First-principles data

one Co atom on free-standing monolayer 1H-WS2 with one S vacancy in the upper face by HSE06+rVV10 on r²SCAN+rVV10 geometries (remark: not checked against measurements) → E$_a$ for penetration of the sheet from above, from the landing site 4.87 eV, permeation barrier through the sheet from the lower side, relative to the adsorption site where the atom lands 3.39 eV
one In atom on free-standing pristine monolayer 1H-MoS2 by r²SCAN+rVV10 (remark: not checked against measurements) → out-of-plane migration barrier through the layer from the landing site 6.87 eV
lone Ni atom on unsupported monolayer 1H-MoS$_2$ with one S vacancy on the upper face, under 2% in-plane biaxial tension by HSE06+rVV10 on r²SCAN+rVV10 geometries (remark: not checked against measurements) → E$_a$ for penetration of the sheet from above, from the landing site 3.32 eV, permeation barrier through the sheet from the lower side, relative to the adsorption site where the atom lands 2.00 eV
single Sc atom on freestanding monolayer h-BN with one N vacancy by RPBE on r²SCAN+rVV10 geometries (remark: not checked against measurements; a trap on the path costs more to leave) → E$_a$ for penetration of the sheet from above, from the landing site 2.81 eV, permeation barrier through the sheet from the lower side, relative to the adsorption site where the atom lands 2.82 eV